Simulation summary

r²SCAN run on amorphous InGaZnO4, O atom (bonded to 1 In, 1 Ga and 2 Zn; 3.10 Å from the defect) at interstitial H (charge +1; as a hydroxyl; nearest metals Zn at 2.3 Å, Zn at 2.3 Å, Zn at 2.6 Å, Zn at 2.6 Å and In at 2.8 Å) (remark: such values missed their lab check; a learned potential made the glass) finished: ¹⁷O quadrupolar coupling constant C_Q = 3.91 MHz, electric-field-gradient (EFG) asymmetry η = 0.17